We ran DD-RSH-CAM with spin-orbit coupling on CdGe2O5 in P-1, triclinic and found that its theoretical excess of the smallest direct bandgap over the fundamental bandgap at the DD-RSH-CAM level is 0.15 eV.
We ran DD-RSH-CAM with spin-orbit coupling on perovskite CaHfO3 and found that its theoretical excess of the smallest direct bandgap over the fundamental bandgap at the DD-RSH-CAM level is 0.00 eV.
When Mg2HgTe3 in Imm2 is calculated with DD-RSH-CAM with spin-orbit coupling, the theoretical excess of the smallest direct bandgap over the fundamental bandgap at the DD-RSH-CAM level is 0.00 eV.
When Ca3PbS4 in Pmmm, orthorhombic is calculated with DD-RSH-CAM with spin-orbit coupling, the theoretical excess of the smallest direct bandgap over the fundamental bandgap at the DD-RSH-CAM level is 0.00 eV.
When BaBiZnF7 in P2_1/c, monoclinic is calculated with DD-RSH-CAM with spin-orbit coupling, the theoretical excess of the smallest direct bandgap over the fundamental bandgap at the DD-RSH-CAM level is 0.00 eV.
We ran DD-RSH-CAM with spin-orbit coupling on ScGaO3 in R-3, rhombohedral and found that its theoretical excess of the smallest direct bandgap over the fundamental bandgap at the DD-RSH-CAM level is 0.09 eV.
When Ra2Y2O5 in Pbam, orthorhombic is calculated with DD-RSH-CAM with spin-orbit coupling, the theoretical excess of the smallest direct bandgap over the fundamental bandgap at the DD-RSH-CAM level is 0.29 eV.
When GaAsF6 in R-3, rhombohedral is calculated with DD-RSH-CAM with spin-orbit coupling, the theoretical excess of the smallest direct bandgap over the fundamental bandgap at the DD-RSH-CAM level is 0.19 eV.
We ran DD-RSH-CAM with spin-orbit coupling on SrMo2O4(AsO4)2 in P2_1/c, monoclinic and found that its theoretical excess of the smallest direct bandgap over the fundamental bandgap at the DD-RSH-CAM level is 0.04 eV.
When CuAlSeS in Cc is calculated with DD-RSH-CAM with spin-orbit coupling, the theoretical excess of the smallest direct bandgap over the fundamental bandgap at the DD-RSH-CAM level is 0.00 eV.
When ordered ZnTe0.5S0.5 in R3m, rhombohedral is calculated with DD-RSH-CAM with spin-orbit coupling, the theoretical excess of the smallest direct bandgap over the fundamental bandgap at the DD-RSH-CAM level is 0.00 eV.
We ran DD-RSH-CAM with spin-orbit coupling on Sn3WO6 in R3, rhombohedral and found that its theoretical excess of the smallest direct bandgap over the fundamental bandgap at the DD-RSH-CAM level is 0.12 eV.
We ran DD-RSH-CAM with spin-orbit coupling on Ra4OF6 in P4_2/nmc, tetragonal and found that its theoretical excess of the smallest direct bandgap over the fundamental bandgap at the DD-RSH-CAM level is 0.00 eV.
We ran DD-RSH-CAM with spin-orbit coupling on ScInO3 in R-3, rhombohedral and found that its theoretical excess of the smallest direct bandgap over the fundamental bandgap at the DD-RSH-CAM level is 0.21 eV.
When hexagonal ZnTe in P6_3mc, hexagonal is calculated with DD-RSH-CAM with spin-orbit coupling, the theoretical excess of the smallest direct bandgap over the fundamental bandgap at the DD-RSH-CAM level is 0.00 eV.
When YInSe2 in R-3m, rhombohedral is calculated with DD-RSH-CAM with spin-orbit coupling, the theoretical excess of the smallest direct bandgap over the fundamental bandgap at the DD-RSH-CAM level is 0.90 eV.
We ran DD-RSH-CAM with spin-orbit coupling on RaY2F8 in C2/m, monoclinic and found that its theoretical excess of the smallest direct bandgap over the fundamental bandgap at the DD-RSH-CAM level is 0.00 eV.
We ran DD-RSH-CAM with spin-orbit coupling on BiZnO2Cl in P21/m and found that its theoretical excess of the smallest direct bandgap over the fundamental bandgap at the DD-RSH-CAM level is 0.40 eV.
When wolframite-type MgWO4 in P2/c, monoclinic is calculated with DD-RSH-CAM with spin-orbit coupling, the theoretical excess of the smallest direct bandgap over the fundamental bandgap at the DD-RSH-CAM level is 0.09 eV.
When Mg3BN3 in P6_3/mmc, hexagonal is calculated with DD-RSH-CAM, the theoretical excess of the smallest direct bandgap over the fundamental bandgap at the DD-RSH-CAM level is 0.00 eV.
When Ag2BeSiTe4 in I-4, tetragonal is calculated with DD-RSH-CAM with spin-orbit coupling, the theoretical excess of the smallest direct bandgap over the fundamental bandgap at the DD-RSH-CAM level is 0.15 eV.
We ran DD-RSH-CAM with spin-orbit coupling on ordered Hg0.25Cd0.75S in P-43m, cubic and found that its theoretical excess of the smallest direct bandgap over the fundamental bandgap at the DD-RSH-CAM level is 0.00 eV.
We ran DD-RSH-CAM with spin-orbit coupling on SbS2 in P21 and found that its theoretical excess of the smallest direct bandgap over the fundamental bandgap at the DD-RSH-CAM level is 0.07 eV.
We ran DD-RSH-CAM with spin-orbit coupling on SiSe in Cmc2_1, orthorhombic and found that its theoretical excess of the smallest direct bandgap over the fundamental bandgap at the DD-RSH-CAM level is 0.09 eV.
When gamma-Ge3N4 in Fd-3m, cubic is calculated with DD-RSH-CAM with spin-orbit coupling, the theoretical excess of the smallest direct bandgap over the fundamental bandgap at the DD-RSH-CAM level is 0.05 eV.
We ran DD-RSH-CAM with spin-orbit coupling on LiBa2Al(CN2)4 in P2_12_12_1, orthorhombic and found that its theoretical excess of the smallest direct bandgap over the fundamental bandgap at the DD-RSH-CAM level is 0.16 eV.
When BaGe4O9 in P321 is calculated with DD-RSH-CAM with spin-orbit coupling, the theoretical excess of the smallest direct bandgap over the fundamental bandgap at the DD-RSH-CAM level is 0.00 eV.
When As4S10 in R3c, rhombohedral is calculated with DD-RSH-CAM with spin-orbit coupling, the theoretical excess of the smallest direct bandgap over the fundamental bandgap at the DD-RSH-CAM level is 0.00 eV.
We ran DD-RSH-CAM with spin-orbit coupling on BaLu2O4 in Pnma and found that its theoretical excess of the smallest direct bandgap over the fundamental bandgap at the DD-RSH-CAM level is 0.00 eV.
We ran DD-RSH-CAM with spin-orbit coupling on RbAlF4 in P-62m, hexagonal and found that its theoretical excess of the smallest direct bandgap over the fundamental bandgap at the DD-RSH-CAM level is 0.02 eV.
When BaV2O6 in C222, orthorhombic is calculated with DD-RSH-CAM with spin-orbit coupling, the theoretical excess of the smallest direct bandgap over the fundamental bandgap at the DD-RSH-CAM level is 0.06 eV.
When YSnF7 in P2_1, monoclinic is calculated with DD-RSH-CAM with spin-orbit coupling, the theoretical excess of the smallest direct bandgap over the fundamental bandgap at the DD-RSH-CAM level is 0.00 eV.